an O vacancy near the interface of SiO2 on Si0.75Ge0.25(001) strained to Si, 0.9 Å into the Si0.75Ge0.25 from interface 1, total charge 0, reaction: Si-Si + HCl → Si-Cl + H-Si by HSE06 (remark: one path at one site in one model; more than one step, with one saddle converged; not checked against measurements) → energy of the transition state relative to the neutral site alone and HCl in the gas 1.42 eV